Q: What does HSE06 give for an As substitutional on Se (next to 1 Mo and 2 Re) in a sheet of TaMoReSe6 (1 of 18 replaced)?
A: The cell parameter a is 3.309 Å, the lattice constant b is 17.20 Å, the vertical height h between the lowest and highest atoms is 3.383 Å, the average bond length at the dopant site (3 nearest neighbors) is 2.522 Å and the change in the in-plane area per atom is 0.267 %.

Q: What does r²SCAN give for Zn7S5Te2 [Cm]?
A: The cell parameter a is 17.13 Å, the lattice constant b is 3.965 Å, the unit cell dimension c is 9.700 Å and the lattice parameter β (conventional cell) is 111.6 degrees.

Task: estimate the r²SCAN result for TaNbC2 [R-3m].
Answer: cell parameter a 3.163 Å and unit cell dimension c 31.02 Å

Task: estimate the r²SCAN result for Ga substituting for Al (site 3 of 3) in ZnAl6SnN8 [P-42m] (1 in 12).
Answer: cell parameter a 4.497 Å, unit cell dimension c 8.868 Å, average bond length at the dopant site (4 nearest neighbors) 1.957 Å and relative change in volume per atom 0.552 %

Q: What does r2SCAN+D3(BJ) give for SbSe [C2/m]?
A: The cell parameter a is 14.29 Å, the lattice constant b is 3.932 Å and the unit cell dimension c is 4.208 Å.

Task: estimate the r²SCAN result for CsCuCdSe2 [Cmme].
Answer: cell parameter a 6.685 Å, lattice constant b 14.69 Å, unit cell dimension c 6.118 Å, mass density 5.161 g/cm3, avg. NN distance r_NN 2.634 Å and average Se nearest-neighbor distance 2.262 Å

Task: estimate the r²SCAN result for BaIrAs2 [Cmcm].
Answer: cell parameter a 4.647 Å, lattice constant b 17.30 Å, unit cell dimension c 4.571 Å, mass density 8.666 g/cm3, avg. NN distance r_NN 2.699 Å and smallest interatomic separation 2.449 Å

Task: estimate the r²SCAN result for Mg2Pt5P2 [P4/mmm].
Answer: cell parameter a 4.062 Å, unit cell dimension c 8.404 Å, mass density 13.01 g/cm3, avg. NN distance r_NN 2.471 Å and mean separation ⟨d⟩ between phosphorus and its 5 closest neighbors 2.286 Å

Q: What does r²SCAN give for P substituting for Te (site 1 of 4) in Ge4STe3 [Cm] (1 in 12)?
A: The cell parameter a is 23.87 Å, the lattice constant b is 8.020 Å, the unit cell dimension c is 4.402 Å, the average bond length at the dopant site (6 nearest neighbors) is 2.862 Å and the relative change in volume per atom is -2.015 %.

Task: estimate the r²SCAN result for a B substitutional on C in Ti2VCN2 [I4mm] (1 of 5 replaced).
Answer: cell parameter a 2.986 Å, unit cell dimension c 12.71 Å, average bond length at the dopant site (6 nearest neighbors) 2.130 Å and relative change in volume per atom 0.674 %

Q: What does r²SCAN give for Se substituting for As in KLi2As [R-3m] (1 in 16)?
A: The cell parameter a is 4.421 Å, the unit cell dimension c is 16.97 Å, the average bond length at the dopant site (6 nearest neighbors) is 2.623 Å and the relative change in volume per atom is 1.189 %.

Task: estimate the r²SCAN result for a Bi substitutional on Ag (3-fold site) in Ag5Pb2O6 [P-31m] (1 of 10 replaced).
Answer: cell parameter a 6.063 Å, unit cell dimension c 6.549 Å, average bond length at the dopant site (3 nearest neighbors) 2.110 Å and relative change in volume per atom 5.239 %